When intermetallic TiTaFeNi (F-43m) is calculated with LDA, the mean atomic volume is 13.0 Å3/atom. We ran PBEsol on Ga3Al2P2Sb3 (I-4m2) and found that its mean atomic volume is 25.1 Å3/atom.